Calculated properties

Crystal & Symmetry & System & Method & Remark & Result \\
\hline
dissociation of adsorbed CH$_3$CH(CH$_3$)N into CH$_3$C(CH$_3$)N* and H* on Al-terminated Ni$_2$Al$_3$(10$\bar{1}$1) & - & - & rev-vdW-DF2 & this method missed its lab check & activation barrier relative to the adsorbed reactant 0.64 eV \\
amorphous indium gallium oxide with an atomic In:Ga ratio of 1:2 & - & O atom (bonded to 2 In and 2 Ga; to 1 In and 2 Ga without the defect; 3.93 Å from the defect) at an O vacancy (charge +2; the missing O was bonded to 3 In and 1 Ga; nearest metals In at 2.3 Å, In at 2.3 Å, Ga at 2.5 Å, In at 2.9 Å and Ga at 3.6 Å) & r2SCAN & not checked against measurements; a learned potential made the glass; includes a lasting rearrangement of the glass; without the cell's charged background, about 0.2 eV higher per unit of positive charge; with the core hole its sign may differ & initial-state O 1s core-level shift (CLS) from the mean O binding energy in the defect-free film 0.39 eV; defect-induced initial-state shift in the O 1s binding energy of the same atom 0.30 eV \\
zinc-blende ZnS & - & C$_{S}$ center, chemical potentials referenced to the elemental phases & r²SCAN with HSE06 band edges & not checked against measurements & formation energy ΔE$_f$ with the Fermi level at the center of the bandgap 5.74 eV; favoured charge state with the Fermi energy at the middle of the band gap -1 e \\
wurtzite GaN & - & (Sn$_{Ga}$–Vac$_{Ga}$) defect complex, charge 0, spin 1, about Cs symmetry, nucleus: N with 2 Ga at 1.88 Å and 1 Sn at 1.98 Å, 3.39 Å from the atom with the most spin & DD-PBE0 on HSE06 geometries & - & isotropic part of the nitrogen-14 hyperfine tensor 2.79 MHz; nitrogen-14 anisotropic hyperfine parameter (A∥ − a)/2 0.95 MHz; quadrupolar coupling constant C$_Q$ for nitrogen-14 -2.42 MHz; spin density integrated over the atom's Voronoi cell 0.039 electrons \\
hexagonal La$_2$O$_3$ & P$\bar{3}$m1, No. 164 & (Hf$_{La}$–Vac$_{La}$) defect complex, charge -1, spin 1/2, about C1 symmetry, nucleus: La with 7 O at 2.38 to 2.79 Å, 2.57 Å from the atom with the most spin & HSE06 & this charge is never the stable one; not fully relaxed; the isotropic part lacks core polarization & ¹³⁹La A-tensor principal component (smallest in magnitude) -8.97 MHz; intermediate-magnitude principal value of the ¹³⁹La hyperfine tensor -11.8 MHz; lanthanum-139 principal hyperfine constant A$_{zz}$ (largest in magnitude) -14.1 MHz \\
Q³ α-cristobalite SiO$_2$(101) surface (4.9 SiOH nm⁻²) & - & band of the C-H stretch of CH bonded to two C and Ir (4 modes per cell) at the reacting site after the step O-H* + Ir(MeCp)(chd) → O-Ir(chd)* + MeCpH (chd = 1,3-cyclohexadiene), cell area 1.6 nm² & r²SCAN+rVV10 & not checked against measurements; the product may have lower forms & absolute IR intensity A per cell (E-field perpendicular to the surface) 6.9 km/mol \\
β-Si$_3$N$_4$(0001) surface with 6.0 NH$_2$/nm² and 6.0 NH/nm² & - & reaction N-SiH(NH2)2* + NH3 → N-Si(NH2)3* + H2 (co-reactant's ligand exchange; following N-H* + SiH2Cl2 → N-SiH2Cl* + HCl and then N-SiH2Cl* + NH3 → N-SiH2(NH2)* + HCl and then N-SiH2(NH2)* + NH3 → N-SiH(NH2)2* + H2; the grafted Si is bonded to one NH of the surface), 1.50 nm² supercell & transition-state theory on HSE06-D3(BJ)//r²SCAN+rVV10 with a CCSD(T) cluster correction & r2SCAN+rVV10 missed its lab check on barriers; a higher saddle may lie on the way & decadic logarithm of the rate of passage over the barrier (s⁻¹ per empty site) starting from gas at 1 Torr and 100 °C -17.5; decadic logarithm of the rate of passage over the barrier (s⁻¹ per empty site) starting from gas at 1 Torr and 200 °C -13.4; decadic logarithm of the rate of passage over the barrier (s⁻¹ per empty site) starting from gas at 1 Torr and 300 °C -10.7; decadic logarithm of the rate of passage over the barrier (s⁻¹ per empty site) starting from gas at 1 Torr and 400 °C -8.8; log10 of the rate constant (s⁻¹) for reaction from the adsorbed state at 100 °C -12.1; log10 of the rate constant (s⁻¹) for reaction from the adsorbed state at 200 °C -7.2 \\
amorphous phase of In-Ga-Zn-O with 2:1:1 cation stoichiometry & - & Zn atom (neighbours O at 1.82, 1.95, 2.01 and 2.12 Å; nearest metal Ga at 2.83 Å; 3.87 Å from the defect) at interstitial H (charge +1; as a hydroxyl; nearest metals Zn at 2.5 Å, In at 2.5 Å, Ga at 2.7 Å, In at 2.7 Å and In at 2.9 Å) & r2SCAN & such values missed their lab check; a learned potential made the glass; includes a lasting rearrangement of the glass & ⁶⁷Zn NQCC (C_Q) -30.8 MHz; electric field gradient asymmetry parameter 0.58 \\
Cl–Si(100)(2×1) with one Si–Cl bond per dimer atom & - & surface Si atom (bonded to 3 Si, and to Si of the adsorbate; 1.9 Å below the adsorbate-free surface's top heavy atom) beside reacted SiCl2 (turned into Cl3Si (with Cl from the slab, on Si)), surface coverage 0.85 nm⁻² & PBEsol ΔSCF on r²SCAN+rVV10 geometries & its lab check passed, but had no case like this; other products may be lower & Si 2p3/2 BE (vs. E$_{vac}$ of the adsorbate-free surface, one-point calibration to experiment) 105.15 eV; Si 2p3/2 binding energy shift relative to the substrate peak 0.14 eV \\
otherwise hydrogen-covered germanium (001)-(2×1) surface & - & reaction Al(CH3)3(g) → Al(CH3)2* + CH3* (dissociative adsorption) at the two atoms of one dimer (bare Ge and bare Ge), 2.56 nm² surface cell & r²SCAN+rVV10 & this method missed its lab check on barriers; no saddle was found; the barrier from the intact adsorbed state is unknown & activation energy relative to the initial point of the path 0.00 eV \\
product-side complex along the gas-phase abstraction path from Nb(CH$_3$)$_3$Cl$_2$ + NH$_2$ to Nb(CH$_2$)(CH$_3$)$_2$Cl$_2$ + NH$_3$ & - & 2S+1 = 2 & PW6B95-D3(BJ)//ωB97X-D3(BJ) & not checked against measurements & H(298 K) − ΣH(free reactants, 298 K) -81.3 kJ/mol \\
bare Co(0001) slab & - & S atom (in F2S; bonded to 2 F, and to 3 Co of the surface) of reacted SF4 (split into F2S (on Co) and 2 × F (on Co)), surface coverage 1.19 nm⁻² & PBEsol ΔSCF on r²SCAN+rVV10 geometries & its lab check passed, but had no case like this; other products may be lower & BE(S 2p3/2) relative to the Fermi edge with single-line experimental calibration 164.64 eV \\
amorphous phase of In-Ga-Zn-O with 2:2:1 cation stoichiometry & - & O atom (neighbours Ga at 1.87 Å (which has 4 O), Zn at 2.03 Å (4 O), In at 2.26 Å (6 O), In at 2.61 Å (6 O)), defect-free, melt-quenched sample 8, broadened by 1 eV, energy scale aligned to the experimental peak of ZnO & LAK with a full core hole on r²SCAN geometries & such values missed their lab check; a learned potential made the glass & O K-edge onset energy (σ = 0.25 Mb) 531.95 eV; absorption-weighted mean photon energy ⟨E⟩ at the O K edge from 528 to 548 eV 538.02 eV; O K-edge NEXAFS peak position (1st of 3) 533.7 eV; energy of the 2nd of 3 maxima in the oxygen K-edge X-ray absorption spectrum 536.7 eV; photon energy at the 3rd of 3 O K-edge absorption maxima 546.0 eV \\
gas-phase dissociation W(CO)5(thf) → W(CO)4(thf) + CO & - & thf: tetrahydrofuran & r²SCAN-D4//ωB97X-D3(BJ) & not checked against measurements & bond dissociation energy at 0 K 1.80 eV \\
CoSi$_2$ & Fm$\bar{3}$m, No. 225 & (111) cleavage with Ni replacing Co atoms at the fracture plane, fluorite-type structure, 2.05 Ni per nm² (1 per 4 primitive surface cells), charge-neutral cell, cleaved between atomic planes 1.53 Å apart, Si-terminated on both sides & RPBE on rescaled r²SCAN geometries & not checked against measurements & change in unrelaxed cleavage energy per Ni atom with respect to the pristine crystal -0.21 eV; ideal cleavage strength (rigid separation, estimated at the opening where the r2SCAN stress peaks) 24.9 GPa; relative change in cohesive strength vs. the pure crystal (estimated at the r2SCAN peak-stress separation) -0.9 % \\
product complex for the gas-phase protonolysis reaction WH(O)F$_3$ + H$_2$ → WH$_2$(O)F$_2$ + HF & - & in the singlet electronic state & ωB97M-V//ωB97X-D3(BJ) & not checked against measurements & H(298 K) − ΣH(free reactants, 298 K) 77.1 kJ/mol \\
monoclinic HfO$_2$ & - & (Ca$_{Hf}$–Ta$_{Hf}$) defect complex, charge -2, spin 1/2, about C1 symmetry, nucleus: O with 1 Ta at 2.04 Å and 2 Hf at 2.06 to 2.12 Å, 2.04 Å from the atom with the most spin & PBEsol on HSE06 geometries & the sign means little, as η is near 1 & eQV_zz/h at the ¹⁷O nucleus -1.55 MHz \\
alpha-Al$_2$O$_3$ & R$\bar{3}$c, No. 167 & (Ge$_{Al}$–Y$_{Al}$) defect complex, charge 0, spin 1/2, about C3 symmetry, nucleus: Al with 6 O at 1.83 to 2.00 Å, 3.6 Å from the atom with the most spin, mean of 3 alike & HSE06 & this charge is never the stable one; the isotropic part lacks core polarization & ²⁷Al Fermi contact coupling A$_{iso}$ 7.76 MHz; b(²⁷Al) = (A$_∥$ − A$_{iso}$)/2 0.72 MHz \\
CH$_3$OH on the Rh(111) surface at a hexafluoroacetylacetonate precoverage of 1.3 nm⁻² & - & 1.57 nm² cell, hfac: hexafluoroacetylacetonate & rev-vdW-DF2 & - & net adsorbate charge (Bader partitioning of the electron density) 0.12 e; Δφ on adsorption -0.35 eV; ω$_{max}$ of the adsorbate (harmonic) 3080 1/cm \\
rutile SnO$_2$ & - & (Ta$_{Sn}$–Zn$_{Sn}$) defect complex, charge 0, spin 1/2, about Cs symmetry, nucleus: Ta with 6 O at 1.86 to 2.09 Å, part of the defect, 4.92 Å from the atom with the most spin & DD-PBE0 on HSE06 geometries & transition-metal guests' couplings missed their lab check; the PAW potential made test molecules' isotropic parts too large; the isotropic part lacks core polarization & isotropic hyperfine coupling constant of ¹⁸¹Ta 0.22 MHz \\
Fe at the coincidence interface between Cu(111) and bcc Ta(110) & - & solute coverage 1 atom per 0.78 nm², 14:10 coincidence cell, 10.2° rotation, Ta strained 3.1% and -2.7% & r2SCAN & not checked against measurements; an idealized interface, with no sites tried inside the Ta; the conductor would break within itself first & solute segregation energy to the free Cu fracture surface relative to a substitutional site in bulk Cu (negative if bound) -0.04 eV \\
an extra Cd atom in porous organosilicate glass (SiCOH) with two methyl groups to three Si & - & charge +2, Fermi level at mid-gap, mean over cells' lowest sites & r2SCAN & not checked against measurements; the glass is a bond-switching model & solution energy relative to bulk Cd 3.87 eV; solution energy relative to a free Cd atom 2.80 eV \\
Si-O bond breaking by F⁻(aq) in SiO$_2$ modeled as a Si(OSiH$_3$)F$_2$-OSiH$_3$ cluster & - & microsolvated by 4 extra waters, 1 mol/L etchant, associative route & ωB97M-V/SMD//B3LYP-D4 & this method missed its lab check & ΔE$_{elec}$ of the reactant complex vs. separated reactants -53.1 kJ/mol; electronic energy of transition state 1 (silicon–fluorine bond formation) referenced to the infinitely separated reactants -55.3 kJ/mol; electronic energy change from the separated reactants to the first intermediate (adduct) -91.6 kJ/mol; electronic energy at the second saddle point (forming Si···O bond) with the separated reactants taken as zero -65.1 kJ/mol; electronic energy of the second reaction intermediate (adduct) measured from the reactants at infinite separation -81.8 kJ/mol; electronic energy of TS3 (3 H transfers) relative to the separated reactants -40.1 kJ/mol \\
reactant adduct in the vapor-phase protolysis step Zr(CH$_3$O)Cl$_3$ + CH$_3$OH → Zr(CH$_3$O)$_2$Cl$_2$ + HCl & - & in the singlet electronic state & r²SCAN-D4//ωB97X-D3(BJ) & not checked against measurements & H(298 K) − ΣH(free reactants, 298 K) -77.2 kJ/mol \\